Calculated properties

## m-phase HfO2(010) film between TiN(001) contacts, Hf atom (bonded to 6 O at 2.14 to 2.48 Å and 1 Hf at 3.08 Å; 2.1 Å from the defect's centre; 3.1 Å into the monoclinic HfO2(010) from the electrode's outer plane) at an O vacancy (4.4 Å into the monoclinic HfO2(010) from the electrode's outer plane) in a stack
r2SCAN meta-GGA results
remark: one small model of the interface; the stack has a lower, rebuilt form
ground-state Bader charge of Hf: 1.57 e
number of electrons gained by the core-ionized atom in bands within ~1 eV of EF: 0.28

## monoclinic HfO2 (P21/c), In on Hf's site next to S on O's site, charge -1, on the O site with 3 Hf at 2.04 to 2.14 Å
r2SCAN meta-GGA results
Bader effective charge of an individual Hf atom at a distance of 3.1 Å from the defect center: 2.63 e
Bader effective charge of an individual O atom at a distance of 3.2 Å from the defect center: -1.33 e
Bader effective charge of an individual Hf atom at a distance of 3.3 Å from the defect center: 2.55 e
Bader effective charge of an individual O atom at a distance of 3.4 Å from the defect center: -1.35 e
average partial charge from Bader analysis of 2 oxygen atoms 3.5 Å away from the defect center: -1.35 e
average partial charge from Bader analysis of 2 oxygen atoms 3.8 Å away from the defect center: -1.30 e

## zircon-type HfSiO4, oxygen monovacancy next to a substitutional boron impurity at the silicon site, charge +1, atom: Hf with 7 O at 1.99 to 2.26 Å, 2.3 Å from the defect
r2SCAN meta-GGA results
ground-state Bader charge of Hf: 2.69 e
Δq_Bader(Hf) relative to the pristine bulk: -0.05 e

## bixbyite In2O3, substitutional magnesium impurity at the indium site next to a substitutional hafnium impurity at the indium site, charge 0, on the In site with 6 O at 2.13 to 2.23 Å and the In site with 6 O at 2.18 Å, atom: Hf with 6 O at 2.04 to 2.18 Å, part of the defect
r2SCAN meta-GGA results
ground-state Bader charge of Hf: 2.62 e

## m-HfO2(010) between two Mo(110) contacts (5.6 extra O/nm²), Hf atom (bonded to 6 O at 2.05 to 2.26 Å and 1 N at 2.09 Å; bonded to the added N; 3.2 Å into the monoclinic HfO2(010) from the electrode's outer plane) at N on O's site (1.7 Å into the monoclinic HfO2(010) from the electrode's outer plane) in a stack
r2SCAN meta-GGA results
remark: one small model of the interface
ground-state Bader charge of Hf: 2.67 e
number of electrons gained by the core-ionized atom in bands within ~1 eV of EF: 0.23

## bare Pd(111), Hf atom (bonded to 4 Cl, and to 3 Pd of the surface) of intact adsorbed HfCl4, coverage 0.95 per nm²
r2SCAN on r2SCAN+rVV10 geometries results
ground-state Bader charge of Hf: 2.18 e
final-state partial charge on Hf from Bader analysis, including the charge of the core hole: 1.98 e
adsorbate Bader electron gain in the core-hole state (overstates charge transfer): 0.97

## β-Si3N4 (P63/m, No. 176), substitutional phosphorus impurity at the silicon site next to a substitutional hafnium impurity at the silicon site, charge +1, atom: Hf with 5 N at 1.98 to 2.78 Å, part of the defect
r2SCAN meta-GGA results
ground-state Bader charge of Hf: 2.32 e

## HfB2 (P6/mmm, No. 191), AlB2 prototype
r2SCAN meta-GGA results
net Bader charge of Hf on the site with 12 B nearest neighbors: 1.64 e
Bader charge of B at the site neighbouring 3 B: -0.82 e

## bare Ge(100), with buckled dimers (p(2×2)), Hf atom (bonded to 4 N, and to 2 Ge of the surface) of intact adsorbed Hf(NMe2)4, coverage 0.78 per nm²
r2SCAN on r2SCAN+rVV10 geometries results
ground-state Bader charge of Hf: 2.29 e

## Ru(0001) slab with an ordered (2×2) overlayer of O adatoms in threefold hcp positions (¼ monolayer), Hf atom (bonded to O and 11 C, and to O of the surface) of intact adsorbed Hf(MeCp)2Me(OMe), 0.57 nm⁻² coverage
r2SCAN on r2SCAN+rVV10 geometries results
remark: at best metastable, as a reacted form is lower
ground-state Bader charge of Hf: 2.23 e
final-state partial charge on Hf from Bader analysis, including the charge of the core hole: 2.12 e
adsorbate Bader electron gain in the core-hole state (overstates charge transfer): 0.55

## bare Pt(111), Hf atom (bonded to 3 N and 5 C) of intact adsorbed HfCp(NMe2)3, coverage 0.94 per nm²
r2SCAN on r2SCAN+rVV10 geometries results
ground-state Bader charge of Hf: 2.24 e
final-state partial charge on Hf from Bader analysis, including the charge of the core hole: 2.03 e
adsorbate Bader electron gain in the core-hole state (overstates charge transfer): 0.93

## an extra Hf atom in amorphous Zr41Si11N48, relaxed from the largest voids, mean over sites
r2SCAN meta-GGA results
remark: a learned potential made the glass
Bader partial charge of hafnium at the transition state of the lowest-activation-energy hop: 1.87 e
VB(Hf) at the TS of the lowest-Ea hop: 14.8 Å3
Hf magnetic moment at the saddle point of the easiest hop: 0 μ_B
shortest interatomic distance to Hf at the saddle point of the minimum-barrier jump: 2.08 angstrom

## slab of orthorhombic Hf0.5Zr0.5O2 between the (001) faces of two tungsten electrodes, Hf atom (bonded to 5 O at 2.10 to 2.23 Å, 1 F at 2.17 Å and 1 W at 3.74 Å; bonded to the added F; 2.6 Å into the orthorhombic Hf0.5Zr0.5O2 from the electrode's outer plane that the polarization points towards) at F on O's site (2.1 Å into the orthorhombic Hf0.5Zr0.5O2 from the electrode's outer plane that the polarization points towards) in a stack
r2SCAN meta-GGA results
remark: one small model of the interface
ground-state Bader charge of Hf: 2.34 e
number of electrons gained by the core-ionized atom in bands within ~1 eV of EF: 0.68

## C-type Y2O3, substitutional hafnium impurity at the yttrium site next to a substitutional hafnium impurity at the yttrium site, charge 0, on the Y site with 6 O at 2.25 to 2.33 Å, atom: Hf with 6 O at 2.02 to 2.21 Å, part of the defect
r2SCAN meta-GGA results
ground-state Bader charge of Hf: 2.59 e

## (111) surface of TiN with a full oxygen overlayer where the next nitrogen layer would lie and hydrogen on every third oxygen atom, Hf atom (in C12H35HfN4; bonded to 4 N, and to O of the surface) of reacted Hf(NEtMe)4 (turned into C12H35HfN4 (with H3 from the slab, on O)), 0.62 nm⁻² coverage
r2SCAN on r2SCAN+rVV10 geometries results
remark: an idealized termination; other products may be lower
ground-state Bader charge of Hf: 2.46 e
final-state partial charge on Hf from Bader analysis, including the charge of the core hole: 2.20 e
adsorbate Bader electron gain in the core-hole state (overstates charge transfer): 1.06

## Si0.5Ge0.5(100)(2×1) surface with one chlorine atom bonded to each end of every dimer, Hf atom (in C8H24HfN4; bonded to 4 N, and to Cl of the surface) of reacted Hf(NMe2)4 (turned into C8H24ClHfN4 (with Cl from the slab, on Si)), 0.82 nm⁻² coverage
r2SCAN on r2SCAN+rVV10 geometries results
remark: one random arrangement of the alloy; other products may be lower
ground-state Bader charge of Hf: 2.32 e
final-state partial charge on Hf from Bader analysis, including the charge of the core hole: 2.31 e
adsorbate Bader electron gain in the core-hole state (overstates charge transfer): 0.22

## WN (Pm-3m, No. 221), substitutional hafnium impurity at the tungsten site
r2SCAN meta-GGA results
q_Bader(Hf): 1.95 e
local magnetic moment on Hf: 0 μ_B
relaxation volume ΔV_rel: 4.2 Å3
shortest Hf-N interatomic distance: 2.13 angstrom

## bare In0.5Ga0.5As(110), Hf atom (bonded to 4 Cl, and to As of the surface) of intact adsorbed HfCl4, coverage 0.69 per nm²
r2SCAN on r2SCAN+rVV10 geometries results
remark: the alloy is an ordered stand-in
ground-state Bader charge of Hf: 2.25 e